DFT results

Crystal	System	Theory	Remark	Result
amorphous SiCN:H dielectric whose H atomic fraction is 39% (represented by Si$_{36}$N$_{22}$C$_{28}$H$_{54}$)	reaction Si-C + H2 → Si-H + H-C of one molecule with one Si-C bond, at one 1.89 Å bond picked as typical, with the attacked Si bonded to 1 N and 3 C, and the leaving C to 4 Si at angles of 89°, 104° and 132° to the bond, in the product	r2SCAN+rVV10	the glass is a bond-switching model	distance from the attacked Si to the leaving C 2.99 Å; distance from the attacked Si to the molecule's attacking H 1.49 Å; distance from the molecule's attacking H to the transferred H 1.54 Å; distance from the leaving C to the transferred H 1.08 Å
hydrogenated amorphous silicon carbide (a-SiC:H, 42 at.% H, Si$_{40}$C$_{44}$H$_{60}$ cell)	reaction Si-C + H2 → Si-H + H-C of one molecule with one Si-C bond, at one 1.88 Å bond picked as typical, with the attacked Si bonded to 4 C, and the leaving C to 2 H and 2 Si at angles of 107°, 108° and 111° to the bond, with the molecule beside it, before it reacts	r2SCAN+rVV10	the glass is a bond-switching model	distance from the attacked Si to the leaving C 1.88 Å; distance from the attacked Si to the molecule's attacking H 4.77 Å; distance from the molecule's attacking H to the transferred H 0.75 Å; distance from the leaving C to the transferred H 3.41 Å
CH$_2$-bridged OSG (SiCOH) with CH$_2$ at 25% of the bridging sites (modeled as Si$_{32}$C$_{16}$O$_{48}$H$_{32}$)	reaction Si-C + NH3 → Si-NH2 + H-C of one molecule with one Si-C bond, at one 1.88 Å bond picked for a low transition state, with the attacked Si bonded to 1 O and 3 C, and the leaving C to 2 H and 2 Si at angles of 103°, 112° and 120° to the bond, with the molecule beside it, before it reacts	r2SCAN+rVV10	the glass is a bond-switching model	distance from the attacked Si to the leaving C 2.00 Å; distance from the attacked Si to the molecule's N 1.98 Å; distance from the molecule's N to the transferred H 1.02 Å; distance from the leaving C to the transferred H 2.47 Å
a-SiOCN (11 at.% H, Si$_{40}$O$_{40}$N$_{18}$C$_{10}$H$_{14}$ supercell)	reaction Si-C + H2O → Si-OH + H-C of one molecule with one Si-C bond, at one 1.88 Å bond picked as typical, with the attacked Si bonded to 2 O, 1 N and 1 C, and the leaving C to 2 H and 2 Si at angles of 106°, 106° and 129° to the bond, in the product	r2SCAN+rVV10	the glass is a bond-switching model	distance from the attacked Si to the leaving C 2.80 Å; distance from the attacked Si to the molecule's O 1.64 Å; distance from the molecule's O to the transferred H 2.01 Å; distance from the leaving C to the transferred H 1.08 Å
p-OSG (SiCOH) with 2 CH3 per 3 Si (cell composition Si$_{27}$C$_{18}$O$_{45}$H$_{54}$)	reaction Si-CH3 + HCl → Si-Cl + CH4 of one molecule with one Si-CH3 bond, at one 1.84 Å bond picked for a low product, with the attacked Si bonded to 3 O and 1 C, and the leaving C to 3 H and 1 Si at angles of 110°, 111° and 111° to the bond, with the molecule beside it, before it reacts	r2SCAN+rVV10	the glass is a bond-switching model	distance from the attacked Si to the leaving C 1.84 Å; distance from the attacked Si to the molecule's Cl 4.49 Å; distance from the molecule's Cl to the transferred H 1.30 Å; distance from the leaving C to the transferred H 5.11 Å
a-SiBCN (8 at.% H, Si$_{28}$B$_{24}$N$_{54}$C$_8$H$_{10}$ supercell)	reaction Si-C + NH3 → Si-NH2 + H-C of one molecule with one Si-C bond, at one 1.88 Å bond picked as typical, with the attacked Si bonded to 3 N and 1 C, and the leaving C to 1 B and 3 Si at angles of 77°, 99° and 115° to the bond, with the molecule beside it, before it reacts	r2SCAN+rVV10	the glass is a bond-switching model; other bonds change too	distance from the attacked Si to the leaving C 1.87 Å; distance from the attacked Si to the molecule's N 3.29 Å; distance from the molecule's N to the transferred H 1.03 Å; distance from the leaving C to the transferred H 5.10 Å